Calculated properties

Crystal & Space group & Theory & Remark & Heat of formation [eV atom⁻¹] \\
\hline
Ac$_3$BrO$_4$ & P4/mmm & MACE-MPA-0 (machine-learned potential) & - & -3.35 \\
FNaO$_4$SZn & C2/c & r²SCAN+D3(BJ)-ATM & - & -1.99 \\
BaGeHIn & P3m1 & GGA-PBEsol & - & -0.50 \\
MoSi$_8$W$_3$ & P4/mmm & HSE06 & doubtful: it includes the strain energy of another functional's geometry & -0.42 \\